We ran r2SCAN on substitutional N at the O site in a-InGaZnO with In:Ga:Zn = 4:1:1 (charge -1, as a nitride ion, with N bonded to Ga at 2.00 Å, In at 2.14 Å, In at 2.14 Å, In at 2.18 Å) (remark: a learned potential made the glass) and found that its wavenumber of the highest harmonic normal mode of the defect in a frozen host is 644 cm⁻¹ and its Bader effective charge of that N is -1.56 e.
We ran r2SCAN on substitutional Cl at the O site in a-InGaZnO with In:Ga:Zn = 1:1:2 (charge -1, as a chloride ion, with two electrons trapped near it, with Cl bonded to Zn at 2.37 Å, Zn at 2.42 Å, Zn at 2.85 Å) (remark: a learned potential made the glass; in a larger cell the conduction band may take its electrons) and found that its wavenumber of the highest harmonic normal mode of the defect in a frozen host is 231 cm⁻¹ and its Bader effective charge of that Cl is -0.68 e.